Computed values

Crystal, Symmetry, Case, Method, Remark, Result
Zn3Bi2, #224, at 6 GPa, LDA (VWN), doubtful, density of electronic states g(E) within roughly 0.2 eV on either side of the Fermi level 0.234 states/eV per atom
delafossite EuCuO2, -, -, r²SCAN, doubtful: it includes the strain energy of another functional's geometry, formation energy from the elements -2.2 eV atom⁻¹